Simulation summary

| compound | symmetry | method | result |
|---|---|---|---|
| SrNiSn | P4/nmm | r²SCAN | nearest neighbours (Ni–Sn) 2.60 Å; nearest neighbours (Sr–Ni) 3.22 Å |
| Ca₃Ni₂Zn₉ | Immm, orthorhombic | r²SCAN | resistivity times mean free path along worst axis 19.6 ×10⁻¹⁶ Ω m² |
| Na₄PtSc₃O₈ | C2/m, monoclinic | r²SCAN | formation energy -2.56 eV per atom |
| SrRhPtGe₂ | P4/nmm, tetragonal | r²SCAN | electrons per atom (filled shells, Ge 4p) 2.9; band centre from the Fermi level (filled shells, Ge 4p) -3.57 eV |